Computed values

Formula & System & Functional & Remark & Result \\
\hline
anatase TiO2 (101) (bulk I41/amd, free-standing slab, 6 cation layers) & (2×1) surface supercell, unpassivated, 2 Lu_Ti + 1 V_O per 39 Å², dopants in the top cation layer & r²SCAN+rVV10 & not checked against measurements; the k-mesh can miss a band edge; 4f levels left out & ionization potential (IP) at the face nearest the dopants 6.65 eV; ionization potential on the side away from the dopants 7.70 eV; electron affinity of the surface near the dopants 4.01 eV; electron affinity Eea of the film face away from the dopants 5.06 eV; calculated energy band gap (counting any surface states) 2.6 eV \\
anatase TiO2 (101) (bulk I41/amd, free-standing slab, 4 cation layers) & each face: 1 O sites substituted by 2 Cl per site, 2×1 cell, 39 Å² & one-shot HSE06 on r²SCAN+rVV10 orbitals and geometries & not checked against measurements; the k-mesh can miss a band edge & mean ionization potential (IP) of the top and bottom surfaces 9.09 eV \\
7-cation-layer free-standing (0001) slab of hexagonal wurtzite GaN (P63mc) & p(2×2), +P face capped with 3 OH⁻ and −P face with 3 H⁺, 1 Al on Ga sites per 35 Å², dopants in the central layers & r²SCAN+rVV10 & not checked against measurements; sensitive to the arrangement of H; the k-mesh can miss a band edge & ionisation potential at the positive polar surface 5.14 eV; VBM depth below the vacuum level of the negative polar face 4.13 eV; EA (positive polar face) 2.91 eV; χ (P⁻ surface) 1.90 eV; calculated energy band gap (counting any surface states) 2.2 eV \\
a free-standing (-111) film of 6 cation layers cut from monoclinic (P21/c) HfO2 & with 2 H2O taken up on each face, doped with 1 La for Hf and 1 interstitial H per 44 Å² cell, dopants in the outermost cation layer & one-shot HSE06 on r²SCAN+rVV10 orbitals and geometries & not checked against measurements; sensitive to the arrangement of H; the k-mesh can miss a band edge & ionization potential (IP) at the face nearest the dopants 7.07 eV; ionization potential on the side away from the dopants 7.27 eV; electron affinity of the surface near the dopants 1.25 eV; electron affinity Eea of the film face away from the dopants 1.45 eV; calculated energy band gap (counting any surface states) 5.8 eV \\
unsupported (-111) nanosheet comprising 6 cationic layers of m-HfO2 (P21/c) & 2 H2O adsorbed on each face and 2 Al for Hf with 1 V_O, all per 44 Å² cell, dopants in the subsurface (second) cation layer & one-shot HSE06 on r²SCAN+rVV10 orbitals and geometries & not checked against measurements; sensitive to the arrangement of H; the k-mesh can miss a band edge & ionization potential (IP) at the face nearest the dopants 6.86 eV; ionization potential on the side away from the dopants 7.25 eV; electron affinity of the surface near the dopants 0.96 eV; electron affinity Eea of the film face away from the dopants 1.35 eV; calculated energy band gap (counting any surface states) 5.9 eV \\
a free-standing (001) film of 6 cation layers cut from monoclinic (P21/c) Hf0.5Zr0.5O2 & Hf and Zr in alternate planes, 2×1 cell, bare, doped with 1 Ca for Hf and 1 O vacancy per 53 Å² cell, dopants in the outermost cation layer at the face with the lower vacuum level before doping & r²SCAN+rVV10 & not checked against measurements; the k-mesh can miss a band edge & surface ionization energy, face with the higher undoped-film vacuum level 8.00 eV; ionisation energy at the face with the lower vacuum level before doping 6.57 eV; EA on the side with the higher vacuum level before dopant incorporation 3.83 eV; EA, face with the lower undoped vacuum level 2.40 eV; calculated energy band gap (counting any surface states) 4.2 eV \\
a free-standing (001) film of 6 cation layers cut from tetragonal (P42/nmc) Hf0.5Zr0.5O2 & indexed on a 3.6 × 3.6 × 5.2 Å cell, Hf and Zr in alternate planes, with 1 × (O replaced by 2 Cl) on each face per 26 Å² cell & one-shot HSE06 on r²SCAN+rVV10 orbitals and geometries & this method missed its lab check; it may have no barrier to the lower form; only metastable; the k-mesh can miss a band edge & E_vac − E_VBM(bulk) averaged over both surfaces 9.99 eV \\
unsupported (001) nanosheet comprising 6 cationic layers of m-ZrO2 (P21/c) & dopants in the second cation layer: 1 Be for Zr and 1 O vacancy in a bare 2×1 cell of 54 Å² & r²SCAN+rVV10 & not checked against measurements; the k-mesh can miss a band edge & ionization potential (IP) at the face nearest the dopants 8.07 eV; ionization potential on the side away from the dopants 8.11 eV; electron affinity of the surface near the dopants 3.87 eV; electron affinity Eea of the film face away from the dopants 3.91 eV; calculated energy band gap (counting any surface states) 4.2 eV \\
unsupported (-111) nanosheet comprising 6 cationic layers of m-ZrO2 (P21/c) & 1 Zr of the outermost cation layer replaced by Ca, with 1 O vacancy, per 44 Å² cell, no adsorbates & one-shot HSE06 on r²SCAN+rVV10 orbitals and geometries & not checked against measurements; the k-mesh can miss a band edge & ionization potential (IP) at the face nearest the dopants 6.76 eV; ionization potential on the side away from the dopants 7.59 eV; electron affinity of the surface near the dopants 1.68 eV; electron affinity Eea of the film face away from the dopants 2.51 eV; calculated energy band gap (counting any surface states) 5.1 eV \\
unsupported (-111) nanosheet comprising 6 cationic layers of m-Hf0.5Zr0.5O2 (P21/c) & Hf and Zr in alternate planes, with 2 H2O taken up on each face, doped with 1 Sr for Hf and 1 O vacancy per 44 Å² cell, dopants in the outermost cation layer at the face with the higher vacuum level before doping & one-shot HSE06 on r²SCAN+rVV10 orbitals and geometries & not checked against measurements; sensitive to the arrangement of H; the k-mesh can miss a band edge & surface ionization energy, face with the higher undoped-film vacuum level 6.53 eV; ionisation energy at the face with the lower vacuum level before doping 7.25 eV; EA on the side with the higher vacuum level before dopant incorporation 1.04 eV; EA, face with the lower undoped vacuum level 1.76 eV; calculated energy band gap (counting any surface states) 5.5 eV \\
a free-standing (10-10) film of 6 cation layers cut from wurtzite (P63mc) AlN & 3×2 cell, bare, doped with 1 In for Al per 92 Å² cell, dopants in the middle layers & one-shot HSE06 on r²SCAN+rVV10 orbitals and geometries & not checked against measurements; the k-mesh can miss a band edge & ionisation energy I measured to the upper of the slab's two vacuum levels 6.46 eV; ionisation potential referenced to the lower of the two faces' vacuum levels 6.42 eV; higher-vacuum-level-side electron affinity 2.51 eV; depth of the conduction band minimum below the lower of the two surface vacuum levels 2.48 eV; calculated energy band gap (counting any surface states) 4.0 eV \\
a free-standing (111) film of 5 cation layers cut from cubic (Fm-3m) HfO2 & with 4 H2O taken up on each face per 44 Å² cell & r²SCAN+rVV10 & not checked against measurements; the film left that phase as it relaxed, and what it became depends on the search; sensitive to the arrangement of H; the k-mesh can miss a band edge & mean ionization potential (IP) of the top and bottom surfaces 5.88 eV; electron affinity averaged over both surfaces 1.02 eV \\